DFT results

Compound  Symmetry  System  Method  HSE06 independent-particle refractive index in the long-wavelength limit  Δn(ω→0) (IPA on HSE06 bands)
Cs3K3Ba4Ta2O12  C2/m  wavelength: 589  HSE06 with independent particles, at long wavelengths  1.86  0.036
Cu2Zn5BeAl2Se4S6  C222  wavelength: 561  HSE06 with independent particles, at long wavelengths  2.32  0.014
Hf2ZrSe6  P-3m1  wavelength: 1550  HSE06 with independent particles, at long wavelengths  2.98  0.470